{"formula": "TaLaO4", "sg": "I4_1/amd, tetragonal", "xc": "PBEsol0", "calculated band gap E_g [eV]": 6.70}
{"formula": "K3RbS2", "sg": "P-4m2, tetragonal", "case": "lattice parameters set to CsK3S2 values", "xc": "HSE", "calculated band gap E_g [eV]": 3.00}
{"formula": "In2ZnSc3", "sg": "P4/mmm, tetragonal", "xc": "HSE", "calculated band gap E_g [eV]": 0.00}
{"formula": "ZnBaTe2O7", "sg": "Ama2, orthorhombic", "case": "external pressure of 7.5 GPa", "xc": "DD-r2SCANH", "calculated band gap E_g [eV]": 4.53}
{"formula": "B3As2Sb", "sg": "Imm2, orthorhombic", "case": "(010) plane strained biaxially by +2.4%", "xc": "HSE", "calculated band gap E_g [eV]": 1.54}
{"formula": "CdHgSe2", "sg": "Pmc2_1, orthorhombic", "xc": "r2SCAN0", "calculated band gap E_g [eV]": 1.51}
{"formula": "MgAg2SiS4", "sg": "I-4", "xc": "HSE", "calculated band gap E_g [eV]": 2.97}
{"formula": "SrBaO2", "sg": "P4/mmm, tetragonal", "xc": "HLE17", "calculated band gap E_g [eV]": 3.44}